Crystal & Symmetry & Case & Theory & Remark & Result \\
\hline
aqueous cleavage of the Si-O bond of SiF3-OSO2OH (a cluster model of SiO2 in sulfuric acid) by OH⁻ & - & 3 further explicit waters, etchant at 1 mol/L, associative path & ωB97M-V/SMD//B3LYP-D4 & this method missed its lab check; the change with temperature is unreliable & activation free energy at 80 °C (largest rise from the reactants or any earlier minimum) 21.3 kJ mol⁻¹; log10 of the per-bond transition state theory rate in s⁻¹ at 80 °C in 1 M etchant 9.7 \\
LaF$_3$(0001) & - & reaction LaI2* + F* + HI(g) → LaI3* + HF(g) at a top La atom (originally bonded to 9 F), 1.33 nm² cell & r2SCAN+rVV10 & not checked against measurements & ΔE$_{rxn}$ for the ligand-uptake step -0.08 eV \\
polar orthorhombic (Pca21) Hf0.5Zr0.5O2 with Dy on 6.25% of the cation sites and compensating vacancies on 1.56% of the O sites & - & stress-free, one quasi-random Hf15Zr15Dy2O63 cell, uniform polarization reversal through the tetragonal structure & r2SCAN+rVV10 & not checked against measurements & barrier height for polarization switching 47.2 meV per formula unit; energy of the switched state relative to the initial state, with the dopant sites unchanged 17.9 meV per formula unit; c-axis spontaneous polarization, half the polarization change on switching 48.8 μC/cm² \\
Si(111), with one H on each top Si atom & - & band of the umbrella of CH3 bonded to Si (3 modes per cell) at the reacting site after the step Si-H* + SiMe3(NMe2) → Si-SiMe3* + HNMe2, 1.2 nm² cell & r2SCAN+rVV10 & the product may have lower forms & harmonic frequency ω of the band's lowest-frequency mode 1254 cm-1; harmonic wavenumber of the highest mode in the band 1267 cm-1 \\
CH$_2$NCH$_2$* → CH$_2$NCH* + H* on Ni/Si-terminated NiSi(111) & - & - & optB88-vdW//rev-vdW-DF2 & not checked against measurements & reaction energy with each species adsorbed separately 0.15 eV \\
In-Ga-Zn oxide (amorphous, 2:1:1 metal atomic ratio) & - & In atom (bonded to 6 O; 3.79 Å from the defect) at an O vacancy holding two H (charge 0; as two H on metals; the missing O was bonded to 2 Ga and 1 Zn; nearest metals Ga at 1.9 Å, Zn at 1.9 Å, Ga at 2.2 Å, Ga at 2.8 Å and In at 3.6 Å) & r2SCAN & not checked against measurements; a learned potential made the glass; includes a lasting rearrangement of the glass; with the core hole its sign may differ & initial-state In 1s core-level binding energy shift relative to the In average in the defect-free film -0.20 eV; initial-state In 1s core-level binding energy shift relative to the same atom in the defect-free structure 0.08 eV \\
gas-phase ion-pair formation e⁻ + PH(iPr) → P(iPr)⁺ (rearranged) + H⁻ + e⁻ & - & - & B2GP-PLYP-D3(BJ)//ωB97X-D3(BJ) & not checked against measurements & thermochemical onset at 0 K 10.61 eV \\
AlSb (aluminium antimonide) & F$\bar{4}$3m, #216 & extrinsic stacking fault (ESF) on (111) & HSE06 on r2SCAN geometries & not checked against measurements & planar fault energy 25.2 mJ/m² \\
Cd3 In1 & Pm$\bar{3}$m, #221 & - & r2SCAN & not checked against measurements; the lattice has imaginary phonons at 295 K in one or more functionals & contribution of closed electron sheets to the total Fermi surface area 77 %; open-sheet share of the Fermi surface area 20 %; closed hole pocket share of the Fermi surface area 3 % \\
the gas-phase dissociative electron attachment e⁻ + MoOI2 → MoI2⁻ + O & - & - & CCSD(T)//ωB97X-D3(BJ) & not checked against measurements; a large triples correction & thermochemical onset at 0 K 3.80 eV \\
amorphous Ta$_2$O$_5$ (4.7 OH/nm²) after dissociative adsorption of MoCl$_5$ to MoCl$_4$* and Cl* (one surface O transferred to Mo in the relaxed product) & - & reaction MoOCl4* + H2 → MoHCl4(OH)*, 1.27 nm² cell & ωB97M-V//r2SCAN+rVV10 & not checked against measurements; a higher saddle may lie on the way; one patch of a glass that a learned potential made; the precursor's own reaction is doubtful; the reference surface relaxed to a lower form; the slab has a lower form & activation barrier from the adsorbed state 2.12 eV; transition-state energy relative to the separated reactants 2.00 eV \\
amorphous In-Ga-Zn oxide (In:Ga:Zn = 4:1:1) & - & In atom (bonded to 6 O at 2.08 to 2.44 Å), defect-free, quenched sample 4 & LAK on r2SCAN geometries & such values missed their lab check, which had only other elements; a learned potential made the glass; the sign means little, as η is near 1 & ¹¹⁵In C_Q 186 MHz \\
wurtzite AlN with B on 8.33% of the cation sites and Y on 8.33% of the cation sites & - & stress-free, one quasi-random Al40B4Y4N48 cell & r2SCAN+rVV10 & - & effective number of nearest neighbors of Al 4.0; average first-shell bond length of Al 1.896 Å; effective number of nearest neighbors of B 3.4; average first-shell bond length of B 1.597 Å; effective number of nearest neighbors of Y 4.0; average first-shell bond length of Y 2.176 Å \\
loss of one O atom from adsorbed MoO$_2$Br$_2$ to the Mo(110) surface, leaving MoOBr$_2$* and O*, at an oxygen precoverage of 10.7 atoms per nm² & - & 1.12 nm² cell & harmonic transition-state theory on optB88-vdW//rev-vdW-DF2 & the same calculation in rev-vdW-DF2 missed its lab check on clean surfaces' barriers; the layer rearranges into a higher form than its reference, and a lower one may exist; it may split as it lands; the layer has a lower arrangement that the search missed; the saddle has no imaginary mode on a rigid slab; an earlier saddle may be higher; may be too fast, as any rise to the separated fragments isn't counted & log10(k$_1$/s⁻¹), forward step, T = 200 °C 5.6; log10(k$_1$/s⁻¹), forward step, T = 300 °C 6.8; log10(k$_1$/s⁻¹), forward step, T = 400 °C 7.7 \\
Co23B6 & Fm-3m & - & r2SCAN+rVV10//rev-vdW-DF2 & not checked against measurements; a lower electronic state may exist & E$_f$ -0.11 eV per atom \\
hydrogen interstitial (H_i) in a-In-Ga-Zn-O with In:Ga:Zn = 1:1:2 & - & mean over sites & DD-PBE0 & a learned potential made the glass; not checked against measurements; only 11 of 32 sites gave a value; in r2SCAN it would probably ionise first at some sites; a larger cell would probably lower r2SCAN's barrier at most sites & lowest E$_b$, metal-bound H → OH, single hop, charge -1 1.32 eV \\
Al(CH$_3$)Cl adsorbed on Al-terminated γ-TiAl(110) & - & - & r2SCAN+rVV10//rev-vdW-DF2 & the same calculation in rev-vdW-DF2 missed its lab check; the slab's lower magnetic state isn't used & E$_{form}$ using solid Al and CH$_4$, HCl and H$_2$ gases as references -1.83 eV \\
cleavage by aqueous HF of the Zr–N bond in a Zr(OH)$_3$-NHZr(OH)$_3$ cluster modeling the oxidized surface of zirconium nitride & - & 3 further explicit waters, etchant at 1 mol/L, a path on which the metal first binds the new group & LC-ωPBE-D3(BJ)/SMD//B3LYP-D4 & this method missed its lab check; rough, as its top isn't a saddle; the metal has fewer neighbors than in many solids, so may react far more easily than its film; the metal may hold too few waters; ωB97M-V's barriers on metals are below measured ones; forms with a further bridge, which can be much lower, were left out & activation free energy at 25 °C (largest rise from the reactants or any earlier minimum) 51.6 kJ mol⁻¹; log10 of the per-bond transition state theory rate in s⁻¹ at 25 °C in 1 M etchant 3.7 \\
exchange reaction MoOF$_4$(g) + Al(CH$_3$)$_3$(g) → MoO(CH$_3$)F$_3$(g) + Al(CH$_3$)$_2$F(g) & - & - & PBE0-D3(BJ)//ωB97X-D3(BJ) & not checked against measurements & enthalpy change from reactants to products at 298 K -78.9 kJ mol⁻¹ \\
fluorinated m-HfO$_2$(001) with 7.6 bridging F/nm² & - & intact adsorbed MoO2Cl2, coverage 0.95 per nm² & r2SCAN on r2SCAN+rVV10 geometries & one of several forms of this termination; the surface is metastable, as it has a lower form; partly dissociated, with a bond stretched by over 18% & ΔVL on adsorption with respect to the adsorbate-free substrate 0.28 eV \\
gas-phase reaction SiMe → Si + Me & - & - & a collision-limit estimate on ωB97M-V//PBE0-D3(BJ) & not checked against measurements & log10(k∞,max/s⁻¹) at 200 °C -16.9; log10(k∞,max/s⁻¹) at 300 °C -11.1; log10(k∞,max/s⁻¹) at 400 °C -7.1 \\
Ta(NH)I* dissociation into TaI* + NH* on the nitrogen-terminated (10$\bar{1}$1) surface of ε-TaN & - & - & RPBE//rev-vdW-DF2 & this method puts whole depositions too far uphill & reaction energy with each species adsorbed separately 0.39 eV \\
3C-carborundum & - & In interstitial migration, path: the lowest for long-range travel, charge +3 & r2SCAN & not checked against measurements & lowest eigenvalue of the saddle-point elastic dipole tensor relative to the orientation-averaged ground state (positive for lattice expansion) -7.5 eV; intermediate principal component of the activation elastic dipole, saddle point minus orientation-averaged ground state (positive if it expands the crystal) -4.9 eV; maximum eigenvalue of the elastic dipole difference P$_{saddle}$ − ⟨P$_{gs}$⟩, with ⟨ ⟩ the average over orientations (positive = expansive) 23.0 eV \\
chlorine transfer from adsorbed SiCl$_3$OC(CH$_3$)(CHC(CH$_3$)(O)) to the Ru/Si-terminated (110) surface of CsCl-structured RuSi (forming SiCl$_2$OC(CH$_3$)(CHC(CH$_3$)(O))* + Cl*) & - & - & rev-vdW-DF2 & this method missed its lab check & transition-state level on the energy profile, with the gas-phase reactant as zero -0.54 eV \\
tetragonal (P42/nmc) Hf0.5Zr0.5O2 & - & clamped to the polar phase's (101) plane at +1% biaxial strain, in its own lowest orientation, one quasi-random Hf16Zr16O64 cell & PBEsol & the same calculation in r2SCAN+rVV10 missed its lab check & tr(ε^S)/3 (static, relative) 65.3; static ε^S$_{33}$ in the film frame, fourfold axis at ~45° to the film normal 51.6; ε$_{min}$^S (static, smallest principal value) 18.6; intermediate principal static dielectric constant (strain-clamped) 84.0; largest principal static ε$_r$ at constant strain 93.3 \\
short-circuited TiC(111)/Al$_{0.67}$Sc$_{0.33}$N(0001)/TiC(111) capacitor with a wurtzite film and C-terminated electrodes & - & 8 cation planes thick, ordered alloy with zigzag chains of the rarer cation, rock-salt TiC strained to fit the film, single domain & self-consistent HSE06 on r2SCAN+rVV10 geometries & the same calculation in HSE06 missed its lab check; the electrode is strained by up to 7.1%; an electrode reconstructed; an interface reacted; a band edge is near the Fermi level in r2SCAN+rVV10, so carriers may spill into the film; a hybrid is unreliable in the metal & Schottky barrier for electrons Φ$_{Bn}$ (P away from the contact) 3.48 eV; Schottky barrier for electrons Φ$_{Bn}$ (P toward the contact) 1.72 eV; p-type Schottky barrier with polarisation pointing away from the interface 0.33 eV; p-type SBH (polarization into the interface) 2.09 eV \\
C$_2$H$_5$_ads on ruthenium (0001) & - & - & RPBE//rev-vdW-DF2 & the same calculation in rev-vdW-DF2 missed its lab check & formation energy w.r.t. CH$_4$(g) + H$_2$(g) 1.64 eV \\
adsorbed BCl$_3$ on clean TiN(100) & - & coverage 0.86 per nm², intact & vdW-DF2 & the same calculation in r2SCAN+rVV10 missed its lab check & adsorption energy E$_{ads}$ (negative = exothermic) -1.74 eV \\
gas-phase reaction InH2(NEtMe) → InH + HNEtMe & - & - & transition-state theory on CCSD(T)//PBE0-D3(BJ) & not checked against measurements & log10(k∞/s⁻¹) at 200 °C -7.3; log10(k∞/s⁻¹) at 300 °C -3.7; log10(k∞/s⁻¹) at 400 °C -1.1 \\
isolated system of one neutral nickel atom and one neutral lanthanum atom & - & lowest electronic state found, the interaction energy over the bare nuclei's repulsion & scalar-relativistic r2SCAN & not checked against measurements & interatomic screening function at 0.7 Å separation 0.0213; interatomic screening function at 0.8 Å separation 0.0142; interatomic screening function at 0.9 Å separation 0.00932 \\
phosphorus substituting for selenium in a free-standing 2H Janus MoSSe single layer & - & - & HSE06 & the carrier is lower when delocalised; such values missed their lab check & trap level E$_t$ − E$_v$ (+/0) -0.37 eV; trap depth E$_c$ − E$_t$ (+/0) 2.47 eV; (+1/0) transition level referenced to vacuum -6.43 eV \\
bare tungsten(110) & - & ZrCl4 adsorbed, 1.13 nm² cell & transition-state theory on rev-vdW-DF2//r2SCAN+rVV10 & this method missed its lab check on desorption; the adsorbed molecule has a nearly broken bond & Arrhenius E$_a$ for molecular desorption at 250 °C 2.92 eV; common logarithm of k$_{des}$ in s⁻¹ for the molecularly adsorbed species leaving intact at 150 °C -17.2; common logarithm of k$_{des}$ in s⁻¹ for the molecularly adsorbed species leaving intact at 250 °C -10.5; common logarithm of k$_{des}$ in s⁻¹ for the molecularly adsorbed species leaving intact at 350 °C -6.0; common logarithm of k$_{des}$ in s⁻¹ for the molecularly adsorbed species leaving intact at 450 °C -2.8 \\